Simulation summary

1. MoCl5/SiH3CH3 thermal ALD process for MoSi2 on Si-terminated hexagonal MoSi2(10-11), doses: 10 Pa for 2 s then 100 Pa for 10 s, with 5 s purges: a mean-field microkinetic model on optB88-vdW//rev-vdW-DF2 (worse than guessing on published processes) (remark: this model missed its lab check; some by-products' volatility is assumed; saturation is unsure, as dense layers rebuild the surface; no growth of MoSi2, with solid C favoured; that may be false, as this functional puts deposition too far uphill) net growth per cycle (GPC) of Mo at 200 °C 0.00 atoms/nm², net growth per cycle (GPC) of Si at 200 °C -0.0053 atoms/nm²
2. thermal (non-plasma) ALD of Mo2N on the Mo/N-terminated β-Mo2N(001) surface, Mo(C6H6)2 first, then (CH3)3CNH2, doses: 10 Pa for 2 s then 100 Pa for 10 s, with 5 s purges: a mean-field microkinetic model on optB88-vdW//rev-vdW-DF2 (worse than guessing on published processes) (remark: this model missed its lab check; the model lacks some of a nitride's states, so a lack of growth may be false; the model has no sink for the precursor's carbon, so any that stays limits growth; no growth of Mo2N, with solid MoC favoured; that may be false, as this functional puts deposition too far uphill; the lack of growth may be false, as a ligand can't leave in the model) net growth per cycle (GPC) of Mo at 100 °C 0.00 atoms/nm², net growth per cycle (GPC) of N at 100 °C 0.00 atoms/nm²
3. thermal ALD of Mo on Mo(111) from MoO2I2, then O2, doses: 10 Pa for 2 s then 100 Pa for 10 s, with 5 s purges: a mean-field microkinetic model on rev-vdW-DF2 (worse than guessing on published processes) (remark: this model missed its lab check; a real surface may go on oxidising; saturation is unsure, as dense layers rebuild the surface; no growth of Mo, with solid MoO2 favoured; that may be false, as this functional puts deposition too far uphill) net growth per cycle (GPC) of Mo at 100 °C 0.00 atoms/nm², net growth per cycle (GPC) of Mo at 200 °C 0.00 atoms/nm²
4. thermal ALD of Mo5Si3 on Si-terminated Mo5Si3(110) from MoCl5, then SiH2I2, doses: 10 Pa for 2 s then 100 Pa for 10 s, with 5 s purges: a mean-field microkinetic model on rev-vdW-DF2 (worse than guessing on published processes) (remark: this model missed its lab check; some by-products' volatility is assumed; no growth of Mo5Si3; that may be false, as this functional puts deposition too far uphill) net growth per cycle (GPC) of Mo at 100 °C 0.00 atoms/nm², net growth per cycle (GPC) of Si at 100 °C 0.00 atoms/nm²